Within r2SCAN+rVV10, K3Ce3PaSe8 (R-3m) is found to have a volume of 32.9 Å³ per atom.